First-principles data

- S-substitutional Ge in freestanding ML 2H-MoS$_2$: HSE (remark: a lower bound, as the guest's own compounds aren't counted; not checked against measurements) E^f(q = 0) at the Mo-rich limit, Ge chemical potential set by bulk Ge in the diamond structure 1.90 eV, E^f(q = 0) at the S-rich limit, Ge chemical potential set by bulk Ge in the diamond structure 3.36 eV
- Ti on W's site beside O on Se's site in free-standing monolayer 2H-WSe2: r2SCAN+rVV10 (remark: a lower bound, as the guest's own compounds aren't counted; not checked against measurements) E$_f$(q = 0) (W-rich, Ti from hcp Ti, O from O$_2$ gas) -3.80 eV, E$_f$(q = 0) (Se-rich, Ti from hcp Ti, O from O$_2$ gas) -4.61 eV
- Au on S's site in free-standing monolayer 2H-WS2: r2SCAN+rVV10 (remark: a lower bound, as the guest's own compounds aren't counted; not checked against measurements) formation energy of the neutral defect, W-rich, relative to face-centred cubic Au 2.67 eV, formation energy of the neutral defect, S-rich, relative to face-centred cubic Au 3.95 eV